DFT results

DFT (r2SCAN) predicts that Zr on Al's site in InAlP2 (space group P-4m2) (remark: the spin is unsure) has a number of unpaired electrons in the +1 charge state of 0.0, a number of unpaired electrons in the 0 charge state of 1, a number of unpaired electrons in the -1 charge state of 2 and a Zr site-projected magnetic moment inside the PAW augmentation sphere, defect charge -1 of 0.93 μB.
DFT (r2SCAN) predicts that manganese in an interstitial position in antiferroelectric PbZrO₃ (remark: a lower state may be missing) has a number of unpaired electrons in the -4 charge state of 3, a number of unpaired electrons in the -5 charge state of 2, a Mn site-projected magnetic moment inside the PAW augmentation sphere, defect charge +4 of 2.99 μB, a Mn site-projected magnetic moment inside the PAW augmentation sphere, defect charge +3 of 3.44 μB, a Mn site-projected magnetic moment inside the PAW augmentation sphere, defect charge +2 of 2.87 μB and a Mn site-projected magnetic moment inside the PAW augmentation sphere, defect charge +1 of 3.82 μB.
DFT (r2SCAN) predicts that titanium incorporated on the zinc sublattice in zinc-blende ZnS (space group #216) (remark: the spin is unsure) has a number of unpaired electrons in the +2 charge state of 0.0, a number of unpaired electrons in the +1 charge state of 1, a number of unpaired electrons in the 0 charge state of 2, a Ti site-projected magnetic moment inside the PAW augmentation sphere, defect charge +1 of 0.89 μB and a Ti site-projected magnetic moment inside the PAW augmentation sphere, defect charge 0 of 1.58 μB.
DFT (r2SCAN) gives Ni on Sn's site in Zn2SnO4 (space group P4122) a number of unpaired electrons in the 0 charge state of 0.0, a number of unpaired electrons in the -1 charge state of 1, a number of unpaired electrons in the -2 charge state of 2, a Ni site-projected magnetic moment inside the PAW augmentation sphere, defect charge -1 of 0.91 μB and a Ni site-projected magnetic moment inside the PAW augmentation sphere, defect charge -2 of 1.66 μB.
DFT (r2SCAN) predicts that yttrium incorporated on the magnesium sublattice in normal spinel MgAl₂O₄ has a number of unpaired electrons in the +1 charge state of 0.0 and a number of unpaired electrons in the 0 charge state of 1.